DFT results

Task: estimate the PBEsol result for InSc2Te2Y (space group P4mm).
Answer: mean density of states in a window of roughly ±0.4 eV centred on E_F 0.878 states/eV per atom

Task: estimate the PBEsol result for La2Pt2Mg (space group C2/m).
Answer: mean density of states in a window of roughly ±0.4 eV centred on E_F 0.712 states/eV per atom